Computed values

Compound, Symmetry, Theory, Result
GaAuCu₂, "I4̄m2, No. 119", DFT (r2SCAN), mean Bader charge (Cu) 0.13 e; mean Bader charge (Au) -0.75 e; mean Bader charge (Ga) 0.48 e
GaInCuO₄, "R3m, No. 160", r²SCAN+U, mean Bader charge (Cu) 1.22 e; mean Bader charge (In) 1.97 e; mean Bader charge (Ga) 1.95 e; mean Bader charge (O) -1.28 e
Ga₂Be₃Nb₃, "Cmcm, No. 63", DFT (r2SCAN), mean Bader charge (Nb) 0.65 e; mean Bader charge (Be) 0.67 e; mean Bader charge (Ga) -1.66 e
C₁₄H₁₄ClN₃O, "P1̄, No. 2", r²SCAN+rVV10, mean Bader charge (C) 0.23 e; mean Bader charge (H) 0.20 e; mean Bader charge (O) -1.22 e; mean Bader charge (N) -1.33 e; mean Bader charge (Cl) -0.76 e
Zr₆NiN₃, "P2₁/m, No. 11", DFT (r2SCAN), mean Bader charge (Ni) -1.84 e; mean Bader charge (Zr) 1.27 e; mean Bader charge (N) -1.94 e
Al₂PdRhLa, "P4/nmm, No. 129", DFT (r2SCAN), mean Bader charge (La) 1.57 e; mean Bader charge (Rh) -1.93 e; mean Bader charge (Pd) -2.60 e; mean Bader charge (Al) 1.48 e
Ga₃Cu₃Te₄Se₂, "Cc, No. 9", r²SCAN+rVV10, mean Bader charge (Cu) 0.28 e; mean Bader charge (Ga) 0.80 e; mean Bader charge (Te) -0.44 e; mean Bader charge (Se) -0.73 e
RhMg₂Ge, "R3m, No. 160", DFT (r2SCAN), mean Bader charge (Mg) 1.53 e; mean Bader charge (Rh) -2.03 e; mean Bader charge (Ge) -1.03 e
CrEr₂S₄, "Pca2₁, No. 29", DFT (r2SCAN), mean Bader charge (Er) 1.98 e; mean Bader charge (Cr) 1.22 e; mean Bader charge (S) -1.29 e
RbTa₃O₁₂Se₂, "P3̄m1, No. 164", DFT (r2SCAN), mean Bader charge (Rb) 0.92 e; mean Bader charge (Ta) 3.07 e; mean Bader charge (Se) 2.08 e; mean Bader charge (O) -1.19 e
LaCaNS, "R3m, No. 160", DFT (r2SCAN), mean Bader charge (Ca) 1.49 e; mean Bader charge (La) 1.82 e; mean Bader charge (N) -1.87 e; mean Bader charge (S) -1.44 e
ZnCaSi, "P6₃/mmc, No. 194", DFT (r2SCAN), mean Bader charge (Ca) 1.42 e; mean Bader charge (Zn) -0.32 e; mean Bader charge (Si) -1.10 e